Calculated properties

ωB97X-D3(BJ) run on reactant complex of the gas-phase reaction Si(CH3)3(N(CH3)2) + cyclo[OSiH2OSiH2OSiH2] → Si(CH3)3(OSiH2OSiH2OSiH2N(CH3)2), singlet; second reactant: a molecular model of a siloxane ring of three Si; surface modeled: silica finished: ΔS(298 K, 1 bar) relative to separated reactants = -176.7 J/(mol K), net charge of the first reactant fragment from Hirshfeld population analysis = 0.18 e
r2SCAN+rVV10 on rescaled rev-vdW-DF2 geometries run on C in place of one N atom in the top plane of the N-terminated ε-TaN(10-11) surface (remark: the same calculation in rev-vdW-DF2 missed its lab check on pure metals; reference state: run without spin, though it may be magnetic) finished: energy of the impurity at this site relative to the same kind of site 4.8 Å deep (negative means more stable here) = 0.89 eV
r2SCAN+rVV10 run on P21/c monoclinic phase of Hf₀.₅Zr₀.₅O₂ with Gd dopants at 6.25% of cation sites and charge-neutralizing O vacancies at 1.56% of sites, zero pressure, one Hf₁₅Zr₁₅Gd₂O₆₃ SQS finished: ⟨Z*⟩ of Gd = 3.95 e, ⟨Z*⟩ of Hf = 5.14 e, ⟨Z*⟩ of Zr = 5.23 e, ⟨Z*⟩ of O = -2.59 e
HSE06 + Boltzmann transport with a constant relaxation time run on intermetallic CaIn (Pm3̄m), cell and coordinates from the r²SCAN meta-GGA (remark: the same calculation in r2SCAN missed its lab check on Hall coefficients for a constant mean free path; the lattice has imaginary phonons at 295 K in one or more functionals; the mean Hall coefficient's sign depends on the scattering that is assumed) finished: weak-field ordinary Hall coefficient at 295 K = -0.189 ×10⁻¹⁰ m³/C